DFT results

| crystal | space group | case | functional | remark | result |
|---|---|---|---|---|---|
| half-Heusler YbPtSb | - | neutral ytterbium self-interstitial (Yb_i), supercell of 24 atoms | DFT-PBEsol | - | density of states N(E) averaged over approximately EF ± 0.4 eV 5.609 states/eV per atom |
| tetragonal ZrTaIr6 | P4/mmm | neutral iridium on the zirconium site (Ir_Zr), supercell of 32 atoms | HISS | - | density of states N(E) averaged over approximately EF ± 0.4 eV 0.347 states/eV per atom |
| cubic Sc2RuNi | Fm-3m | scandium-site magnesium (Mg_Sc), substituted fraction x = 1/16 | r²SCAN+SOC | - | density of states N(E) averaged over approximately EF ± 0.4 eV 0.404 states/eV per atom |
| hexagonal CaNi2Ga | P6_3/mmc | neutral nickel-site vacancy (V_Ni), supercell of 32 atoms | DFT-r2SCAN | - | density of states N(E) averaged over approximately EF ± 0.4 eV 0.585 states/eV per atom |
| rhombohedral La8P3NS3 | R-3m | sulfur-site tellurium (Te_S), substituted fraction x = 1/6 | r²SCAN+SOC | - | density of states N(E) averaged over approximately EF ± 0.4 eV 0.604 states/eV per atom |
| triclinic CuAgPbTe3 | P1 | - | AM05 | - | density of states N(E) averaged over approximately EF ± 0.4 eV 0.512 states/eV per atom |
| orthorhombic ZrSnTe4 | Imma | neutral tin on the tellurium site (Sn_Te) (next to 1 Sn and 2 Zr), supercell of 24 atoms | DFT-HSE06 | - | density of states N(E) averaged over approximately EF ± 0.4 eV 0.278 states/eV per atom |
| trigonal Nb3V8Al | P3m1 | vanadium-site tungsten (W_V) (site 2 of 4), substituted fraction x = 1/24 | DFT-r2SCAN | - | density of states N(E) averaged over approximately EF ± 0.4 eV 1.067 states/eV per atom |
| orthorhombic Ti2NbB4 | Immm | neutral niobium-site vacancy (V_Nb), supercell of 35 atoms | DFT-PBEsol | - | density of states N(E) averaged over approximately EF ± 0.4 eV 0.414 states/eV per atom |
| rhombohedral Ca2Pd3Ga | R-3m | calcium-site tantalum (Ta_Ca), Ta doping level: 25% | DFT-r2SCAN | - | density of states N(E) averaged over approximately EF ± 0.4 eV 0.598 states/eV per atom |
| tetragonal VFe2Zn3 | P4/mmm | - | DFT-r2SCAN | - | density of states N(E) averaged over approximately EF ± 0.4 eV 0.558 states/eV per atom; spin polarisation near the Fermi level -22.82 %; maximum spin magnetic moment on a single atom 2.781 Bohr magnetons |
| Sr2Zn6Sn3 | P31m | neutral Zn vacancy (8-fold site), 33-atom cell | rMS-RPBEl | - | density of states N(E) averaged over approximately EF ± 0.4 eV 0.314 states/eV per atom |
| orthorhombic LaZrCo10 | Pmmm | - | DFT-r2SCAN | - | density of states N(E) averaged over approximately EF ± 0.4 eV 0.956 states/eV per atom; spin polarisation near the Fermi level -65.97 %; maximum spin magnetic moment on a single atom 1.702 Bohr magnetons |
| La5Ru2Au | Fmmm | neutral Au vacancy, 32-atom cell | DFT-HSE06 | - | density of states N(E) averaged over approximately EF ± 0.4 eV 0.742 states/eV per atom |
| orthorhombic BaSrAgCuO4 | Pmmm | - | DFT (LDA) | - | density of states N(E) averaged over approximately EF ± 0.4 eV 0.275 states/eV per atom; ΔH_mix relative to Sr2AgCuO4 (P4/mmm) and Ba2AgCuO4 (P4/mmm) 6.198 meV per atom |
| rhombohedral Nb3AuN | R-3m | gold-site aluminum (Al_Au), substituted fraction x = 1/7 | TM | - | density of states N(E) averaged over approximately EF ± 0.4 eV 0.775 states/eV per atom |
| monoclinic Ba4LaRu3O12 | C2/m | - | DFT-PBEsol | - | density of states N(E) averaged over approximately EF ± 0.4 eV 0.435 states/eV per atom; spin polarisation near the Fermi level -19.63 %; maximum spin magnetic moment on a single atom 0.990 Bohr magnetons |
| cubic HfRuRhIn | F-43m | indium-site gallium (Ga_In), substituted fraction x = 1/8 | DFT-HSE06 | - | density of states N(E) averaged over approximately EF ± 0.4 eV 0.110 states/eV per atom |
| tetragonal Y4Hf3 | I4/mmm | - | MS0 | - | density of states N(E) averaged over approximately EF ± 0.4 eV 1.485 states/eV per atom |
| orthorhombic TaNbNi6 | Cmmm | - | DFT-r2SCAN | - | density of states N(E) averaged over approximately EF ± 0.4 eV 0.451 states/eV per atom; ΔH_mix relative to TaNi3 (I4/mmm) and NbNi3 (I4/mmm) 0.115 meV per atom |
| trigonal HfZrN2 | P321 | - | v2-sregTM | - | density of states N(E) averaged over approximately EF ± 0.4 eV 0.541 states/eV per atom |
| orthorhombic Sc3TiNi2Pd2 | F222 | - | MS-PBEl | - | density of states N(E) averaged over approximately EF ± 0.4 eV 0.771 states/eV per atom |
| AlB2-type manganese diboride | P6/mmm | manganese-site germanium (Ge_Mn), substituted fraction x = 1/8 | DFT-HSE06 | not the ground state | density of states N(E) averaged over approximately EF ± 0.4 eV 0.215 states/eV per atom; spin polarisation near the Fermi level -5.78 %; net μ_spin per cell 28.32 Bohr magnetons; maximum spin magnetic moment on a single atom 4.105 Bohr magnetons |
| L12 Ni3Ge | Pm-3m | Au substituting for Ni, 8.33% Au | DFT-r2SCAN | - | density of states N(E) averaged over approximately EF ± 0.4 eV 0.523 states/eV per atom |